We ran HSE06 on r²SCAN+rVV10 geometries on 3-layer WSe2 with AbA CaC AcA stacking (stacking listed bottom to top, anions in uppercase) (remark: not checked against measurements) and found that its site-averaged electrostatic potential difference φ_2 − φ_1 (layers indexed bottom to top) is 51.0 mV and its site-averaged electrostatic potential difference φ_3 − φ_2 (layers indexed bottom to top) is -6.9 mV.
When a 3-layer stack of BN in Ab Ca Ab stacking (stacking listed bottom to top, anions in uppercase) is calculated with r²SCAN+rVV10 (remark: not checked against measurements), the site-averaged electrostatic potential difference φ_2 − φ_1 (layers indexed bottom to top) is -91.6 mV, the upward e⁻ transfer (layer 1 → layer 2) is 2.97 ×10¹² cm⁻², the site-averaged electrostatic potential difference φ_3 − φ_2 (layers indexed bottom to top) is 91.6 mV and the upward e⁻ transfer (layer 2 → layer 3) is -2.97 ×10¹² cm⁻².
When few-layer WS2 (N = 3) with an AbA-BcB-CaC stacking pattern (stacking listed bottom to top, anions in uppercase) is calculated with HSE06 on r²SCAN+rVV10 geometries (remark: not checked against measurements), the site-averaged electrostatic potential difference φ_2 − φ_1 (layers indexed bottom to top) is -42.4 mV and the site-averaged electrostatic potential difference φ_3 − φ_2 (layers indexed bottom to top) is -54.0 mV.
We ran rev-vdW-DF2 on a 6-layer stack of MoS2 in AbA BcB AbA BcB AbA BcB stacking (sites lettered from the bottom, anions in capitals) (remark: not checked against measurements) and found that its site-averaged electrostatic potential difference φ_2 − φ_1 (layers indexed bottom to top) is -51.5 mV, its site-averaged electrostatic potential difference φ_3 − φ_2 (layers indexed bottom to top) is 60.7 mV, its site-averaged electrostatic potential difference φ_4 − φ_3 (layers indexed bottom to top) is -60.6 mV, its site-averaged electrostatic potential difference φ_5 − φ_4 (layers indexed bottom to top) is 60.4 mV and its site-averaged electrostatic potential difference φ_6 − φ_5 (layers indexed bottom to top) is -70.5 mV.
When a 4-layer stack of InSe in AbbA CaaC BccB CbbC stacking (stacking listed bottom to top, anions in uppercase) is calculated with rev-vdW-DF2 (remark: not checked against measurements), the site-averaged electrostatic potential difference φ_2 − φ_1 (layers indexed bottom to top) is 28.1 mV, the site-averaged electrostatic potential difference φ_3 − φ_2 (layers indexed bottom to top) is 5.3 mV and the site-averaged electrostatic potential difference φ_4 − φ_3 (layers indexed bottom to top) is -23.6 mV.
When few-layer MoSe2 (4 layers, stacking order AbA CaC AbA BaB) (stacking listed bottom to top, anions in uppercase) is calculated with r²SCAN+rVV10 (remark: not checked against measurements), the site-averaged electrostatic potential difference φ_2 − φ_1 (layers indexed bottom to top) is 53.7 mV, the upward e⁻ transfer (layer 1 → layer 2) is -1.56 ×10¹² cm⁻², the site-averaged electrostatic potential difference φ_3 − φ_2 (layers indexed bottom to top) is -47.3 mV, the upward e⁻ transfer (layer 2 → layer 3) is 1.53 ×10¹² cm⁻², the site-averaged electrostatic potential difference φ_4 − φ_3 (layers indexed bottom to top) is -8.7 mV and the upward e⁻ transfer (layer 3 → layer 4) is 0.08 ×10¹² cm⁻².